B3LYP-D4/C-PCM predicts that Si-N bond breaking by H2O in the water-solvated Si(NH2)3-NHBH2 cluster model of SiBN (microsolvated by 3 additional waters, in pure water, associative channel) (remark: this method missed its lab check; probably overstates the barrier, as another protonated group would leave first; ωB97M-V's Si-N barriers are far below those from measured etch rates) has a Gibbs free energy rise ΔG (25 °C, between the two barrier-defining points of ωB97M-V) of 103.1 kJ mol⁻¹.

optB88-vdW//rev-vdW-DF2 gives the elementary step Ta(CH3O)2(ads) + H(ads) → Ta(CH3O)(ads) + CH3OH(ads) on the Al-terminated (110) surface of Al3Ta (remark: the same calculation in rev-vdW-DF2 missed its lab check; the saddle is only one stage's, and another may be higher; DFT didn't follow the whole path) an activation energy Ea (reference: reactants adsorbed separately) of 1.53 eV.